First-principles data

formula  symmetry  system  theory  lowest optical phonon at the zone centre (negative if imaginary) [cm⁻¹]
hexagonal CeZnPb  P6<sub>3</sub>/mmc  -  SevenNet-l3i5 (machine-learned potential)  -77.39
GeSb2S4  I-4m2  -  MACE-MPA-0 (machine-learned potential)  -174.1
BaMgSbH  P4/nmm  -  SevenNet-0 (machine-learned potential)  61.94
tetragonal PbLaN  P4/nmm  -  SevenNet-0 (machine-learned potential)  17.09
HfW2TaC4  C2/m  -  MACE-MPA-0 (machine-learned potential)  30.85
In4GeO4  Cmc21  -  SevenNet-l3i5 (machine-learned potential)  23.68
tetragonal Sr<sub>2</sub>RhFeSi<sub>2</sub>  P-4m2  -  SevenNet-l3i5 (machine-learned potential)  70.67
CaRuFeP2  I-4m2  -  PET-OMat-S (machine-learned potential)  171.1
tetragonal Lu<sub>5</sub>Ru<sub>4</sub>In  P4/mmm  -  PET-OMat-S (machine-learned potential)  34.85
BaPtPb  P213  -  PET-MAD-S 1.6 (machine-learned potential)  29.37
trigonal Sn<sub>2</sub>CdBr<sub>6</sub>  P-31m  -  LDA  -35.49
orthorhombic VRu<sub>3</sub>  Imm2  -  PET-OMat-S (machine-learned potential)  107.0
monoclinic SiGe<sub>5</sub>  P2<sub>1</sub>/m  -  GFN1-xTB (tight binding)  49.92
monoclinic ordered Mg<sub>0.25</sub>Cd<sub>0.25</sub>Zn<sub>0.5</sub>O  Pm  (010)-plane biaxial strain: +2%, cell clamped out of plane  PBEsol  70.71
triclinic C<sub>8</sub>H<sub>28</sub>F<sub>6</sub>N<sub>2</sub>O<sub>4</sub>V<sub>2</sub>  P-1  at a pressure of 2 GPa  PET-OMat-S+D3(BJ) (machine-learned potential)  50.16
trigonal U<sub>2</sub>N<sub>2</sub>Se  P-3m1  -  MACE-MPA-0 (machine-learned potential)  88.67